With rev-vdW-DF2, we obtain for CH2C(CH)O on Al/Ru-terminated RuAl(110) a smallest bond length between C of the adsorbate and Ru of the surface of 2.05 Å, a smallest bond length between C of the adsorbate and Al of the surface of 2.44 Å, a smallest bond length between O of the adsorbate and Al of the surface of 1.83 Å, a longest C–H bond in the adsorbed species of 1.10 Å, a max. C-C bond length (adsorbate) of 1.47 Å and an adsorbate C–O bond length of 1.35 Å. With rev-vdW-DF2, we obtain for Ru(EtCp)(dmpd) adsorbed on Ru(0001) precovered with 7.5 CO per nm² (1.59 nm² cell, dmpd: 2,4-dimethylpentadienyl) a smallest bond length between C of the adsorbate and Ru of the surface of 2.22 Å, a smallest bond length between H of the adsorbate and Ru of the surface of 1.98 Å, a longest Ru–C bond in the adsorbed species of 2.33 Å and a max. C-C bond length (adsorbate) of 1.53 Å.